Formula  Symmetry  System  Theory  Remark  Result
Pb2MnGa2O6  R-3m, rhombohedral  under an applied pressure of 5 GPa  DFT-LDA  -  average DOS within approximately ±0.4 eV of the Fermi level 0.288 states/eV per atom; spin polarization P close to the Fermi level 53.45 %; maximum local spin moment 3.842 Bohr magnetons
W2As3  C2/m  -  DFT (PBEsol)  -  ΔEf -0.12 eV atom⁻¹
Co5Ni2  I4/mmm, tetragonal  under an applied pressure of 2 GPa  DFT (PBEsol)  doubtful  maximum local spin moment 1.643 Bohr magnetons
PdB2SiO6  R-3, rhombohedral  -  CHGNet 0.3.0 (machine-learned potential)  -  lowest ω_opt(Γ) (< 0 if imaginary) 143.8 cm^-1